Simulation summary

Crystal; Symmetry; Case; Functional; E_vac − EF [eV]
tetragonal KNi₂Se₂ (100) surface; I4/mmm; 5.8 Å film; GGA-PBEsol; 3.80
rhombohedral CuCrS₂ (112̄0) surface; R3m; 3.5 Å film; GGA-PBE; 4.85
orthorhombic CaBi₂ (001) surface; Cmcm; 11.3 Å film; revPBE+D3(BJ); 3.68
LaNi₂Si₂; -; thin film exposing the (100) face, about 8 Å thick (on the ordered crystal's own axes); GGA-PBEsol; 3.80